| Crystal | Space group | Functional | Reflectance at a wavelength of 450 nm [%] | Reflectance at a wavelength of 550 nm [%] | Reflectance at a wavelength of 633 nm [%] | Reflectance at a wavelength of 650 nm [%] |
|---|---|---|---|---|---|---|
| Mo4N3 | Imm2 | r2SCAN meta-GGA | 50 | 54 | 55 | 56 |
| Sr-Pt-Zn compound Sr$_4$PtZn$_3$ | Pmm2 | r2SCAN meta-GGA | 48 | 60 | 62 | 62 |
| Ca-Ag-Ga compound Ca$_5$AgGa$_2$ | I4/mcm | r2SCAN meta-GGA | 64 | 68 | 66 | 65 |
| magnesium rhodium silicide (Mg$_2$Rh$_4$Si$_3$) | Cmce | r2SCAN meta-GGA | 48 | 47 | 53 | 54 |
| Pt9Cu2Au | P4/mmm | r2SCAN meta-GGA | 67 | 74 | 74 | 74 |
| strontium magnesium silicide (Sr$_2$Mg$_3$Si$_4$) | C2/m | r2SCAN meta-GGA | 46 | 44 | 43 | 42 |
| Ti-Ta-Nb compound TiTa$_2$Nb$_2$ | C2/m | r2SCAN meta-GGA | 49 | 46 | 56 | 59 |
| Mn-Ni-Ga compound MnNi$_2$Ga$_2$ | P-3m1 | r2SCAN meta-GGA | 44 | 44 | 52 | 52 |
| Pt$_2$SbTe$_2$ | P6$_3$/mmc | r2SCAN+rVV10 | 59 | 53 | 51 | 53 |
| iron platinum (FePt) | C2/m | r2SCAN meta-GGA | 58 | 57 | 63 | 64 |
| zirconium tantalum carbide (ZrTa$_2$C$_3$) | Immm | r2SCAN meta-GGA | 26 | 30 | 51 | 55 |
| Ca-La-Pt-Ga compound CaLa$_2$Pt$_4$Ga$_3$ | P-4m2 | r2SCAN meta-GGA | 41 | 44 | 46 | 47 |
| Y4SnGeC | Cmcm | r2SCAN meta-GGA | 39 | 48 | 47 | 47 |
| Hf-Ni-Cu compound Hf$_2$Ni$_2$Cu$_3$ | C2/m | r2SCAN meta-GGA | 52 | 54 | 55 | 55 |
| Ti-Ir-Al compound Ti$_2$IrAl$_3$ | P6$_3$/mmc | r2SCAN meta-GGA | 47 | 54 | 59 | 58 |
| Au$_8$Ge$_2$Bi | C2/m | r2SCAN meta-GGA | 65 | 67 | 71 | 71 |
| Hf-Pt-Al compound HfPt$_5$Al | P4/mmm | r2SCAN meta-GGA | 63 | 59 | 58 | 57 |
| Ca-Rh-In-Ga compound Ca$_2$Rh$_5$InGa$_2$ | P4/mbm | r2SCAN meta-GGA | 44 | 53 | 55 | 55 |
| Mg-Ni-Al compound Mg$_2$Ni$_2$Al$_3$ | C2/m | r2SCAN meta-GGA | 54 | 58 | 55 | 54 |
| Ca3Ir4Ga7 | C2/m | r2SCAN meta-GGA | 55 | 55 | 61 | 62 |
| La-Ni-Ga compound LaNiGa | Pnma | r2SCAN meta-GGA | 54 | 54 | 53 | 53 |
| Cr-Rh-Cu compound CrRh$_5$Cu$_2$ | I4/mmm | r2SCAN meta-GGA | 70 | 72 | 74 | 74 |
| Y-Zr-Co compound YZr$_2$Co$_2$ | I4/mmm | r2SCAN meta-GGA | 55 | 55 | 51 | 51 |
| Ba6Pt2S | R-3 | r2SCAN meta-GGA | 14 | 27 | 34 | 37 |
| MgHfNiIr | F-43m | r2SCAN meta-GGA | 36 | 34 | 45 | 48 |
| Cu-Au-Sn compound CuAu$_2$Sn$_4$ | C2/m | r2SCAN meta-GGA | 72 | 77 | 79 | 78 |
| rubidium rhodium arsenide (RbRhAs) | P4/nmm | r2SCAN+rVV10 | 33 | 33 | 24 | 22 |
| Sr2MgAg | P4/mmm | r2SCAN meta-GGA | 59 | 49 | 41 | 41 |
| Zr$_5$Ge$_2$Bi$_2$ | Cmce | r2SCAN meta-GGA | 41 | 45 | 45 | 45 |
| lanthanum nickel silver germanide (LaNiAgGe$_2$) | I-4m2 | r2SCAN meta-GGA | 47 | 46 | 44 | 44 |
| hafnium nickel silicide (HfNi$_4$Si$_2$) | P4$_2$/mnm | r2SCAN meta-GGA | 46 | 53 | 60 | 61 |
| α-NbPd$_3$ | - | r2SCAN meta-GGA | 64 | 54 | 56 | 56 |